Simulation summary

formula	case	functional	remark	base-10 logarithm of the per-site net rate in s⁻¹ at 150 °C, assuming no competing reactions	base-10 logarithm of the per-site net rate in s⁻¹ at 250 °C, assuming no competing reactions	base-10 logarithm of the per-site net rate in s⁻¹ at 350 °C, assuming no competing reactions	base-10 logarithm of the per-site net rate in s⁻¹ at 450 °C, assuming no competing reactions
amorphous SiO2 surface with an OH density of 4.1 nm⁻²	reaction APTES → SiC9H23NO3(H)* (in which the surface's O-H bond parts, with what it took from the surface in brackets; APTES = (3-aminopropyl)triethoxysilane), A = 1.45 nm², P = 10 Pa	transition-state theory on r²SCAN+rVV10	this method missed its lab check on sticking probabilities; no saddle was found; one patch of a glass that a learned potential made; the product can fall back, so it assumes a further step that takes 1 s; the slab has a lower form	4.0	0.2	-2.7	-4.8